Calculated properties

[DFT (PBEsol)] Mn3Pt (Pm-3m, #221), (111) surface, d_slab = 4.1 Å: average nearest-neighbor distance ⟨d_NN⟩ = 2.317 angstrom, vertical distance between the film's topmost and bottommost nuclei = 2.052 angstrom, shortest interatomic distance = 2.250 angstrom
[DFT (PBEsol)] WMn2Si (Fm-3m), (110) surface, 8.1 Å film: magnetization M = 0.26 μB/atom
[DFT (LDA)] Sn2Ge3S2Se3 (Cm, #8), neutral Ge-on-Se antisite (site 3 of 3), 30-atom supercell, referenced to the pure elements (remark: doubtful: it includes the strain energy of another functional's geometry): formation energy = 1.60 eV
[SCAN+rVV10] HfTiGe (P31m, #157), neutral Ge vacancy (next to 6 Hf and 3 Ti), 27-site supercell: electronic density of states near the Fermi level (within about 0.4 eV) = 0.694 states/eV per atom
[DFT (r2SCAN)] Y3Zr2N4 (P-3m1, #164), neutral N vacancy (site 2 of 2), 36-atom supercell, referenced to the pure elements: formation energy = 4.17 eV
[revTPSS] SrMg2N2 (P4mm, #99), neutral Li at an interstitial site, 30-atom supercell, referenced to the pure elements (remark: doubtful: it includes the strain energy of another functional's geometry): formation energy = 0.89 eV
[hybrid DFT (HSE06)] TiAg, (101) thin film, approximately 14 Å thick: WF = 4.11 eV
[DFT (r2SCAN)] RbAgZnS2 (Cmme), neutral S-on-Ag antisite, 40-atom cell: largest displacement of a host atom = 0.255 angstrom